{"compound": "BaSr2Ca3", "space_group": "P4/mmm", "system": "Y-for-Sr substitution (Y_{Sr}), 1-in-8 replacement", "method": "HSE06", "average DOS within approximately ±0.4 eV of the Fermi level [states/eV per atom]": 1.246}
{"compound": "In2Bi2Te5", "space_group": "P-3m1", "system": "Pb-for-In substitution (Pb_{In}), 1-in-8 replacement", "method": "r2SCAN+rVV10", "remark": "doubtful", "average DOS within approximately ±0.4 eV of the Fermi level [states/eV per atom]": 0.330}
{"compound": "La2TaIr3Si4", "space_group": "P-4m2", "system": "Nb substituting for Ta, 1 in 4", "method": "MS1", "average DOS within approximately ±0.4 eV of the Fermi level [states/eV per atom]": 0.572}
{"compound": "Sr3Mg3Ga8", "space_group": "C2/m", "system": "neutral antisite Mg on the Sr sublattice (Mg_{Sr}) (site 1 of 2), 28-atom supercell", "method": "rSCAN", "average DOS within approximately ±0.4 eV of the Fermi level [states/eV per atom]": 0.301}
{"compound": "Sr2Cu4ZnSi3", "space_group": "P-4m2", "system": "neutral Cu self-interstitial (Cu_{i}), 30-atom supercell", "method": "HSE06", "average DOS within approximately ±0.4 eV of the Fermi level [states/eV per atom]": 0.309}
{"compound": "GeSi3C3Sn", "space_group": "P3m1", "system": "neutral H at an interstitial site (H_{i}), 48-atom supercell", "method": "HSE06", "remark": "doubtful: the cells may differ in a second way, such as a distortion that only some of them made, so their differences needn't come from the stated change", "average DOS within approximately ±0.4 eV of the Fermi level [states/eV per atom]": 0.085}
{"compound": "Mo12PtSi3", "space_group": "Pmmm", "system": "neutral Mo monovacancy (V_{Mo}) (site 3 of 5), 32-atom supercell", "method": "GGA-PBEsol", "average DOS within approximately ±0.4 eV of the Fermi level [states/eV per atom]": 0.651}
{"compound": "ordered In0.2Ga0.8As0.6Sb0.4", "space_group": "R3m", "method": "GGA-PBEsol", "remark": "doubtful: it relaxed to a cell whose proportions differ from the given one's by over 8%", "average DOS within approximately ±0.4 eV of the Fermi level [states/eV per atom]": 0.041}
{"compound": "FeP", "space_group": "C2/m", "method": "HSE06", "average DOS within approximately ±0.4 eV of the Fermi level [states/eV per atom]": 0.299}
{"compound": "ordered Hf0.5Ti0.5NbO4", "space_group": "Pm", "system": "neutral Nb monovacancy (V_{Nb}) (site 2 of 2), 24-atom supercell", "method": "HSE06", "average DOS within approximately ±0.4 eV of the Fermi level [states/eV per atom]": 0.360}
{"compound": "CoAl6Si2", "space_group": "P31m", "system": "Ge-for-Si substitution (Ge_{Si}), 1-in-12 replacement", "method": "GGA-PBEsol", "average DOS within approximately ±0.4 eV of the Fermi level [states/eV per atom]": 0.265}
{"compound": "Ta3NbMo4", "space_group": "P4/mmm", "system": "Ti substituting for Nb, 1 in 4", "method": "r²SCAN", "average DOS within approximately ±0.4 eV of the Fermi level [states/eV per atom]": 0.783}